Simulation summary

transition state of the gas-phase ligand metathesis of Al(C2H5)(CH3)Cl with Zn(C2H5)2 yielding Al(C2H5)2Cl and Zn(C2H5)(CH3), on the singlet surface
functional: ωB97X-D3(BJ)
distance between the Zn and C atoms of the bond being made: 2.35 Å
forming-bond Zn-C Mayer BO: 0.34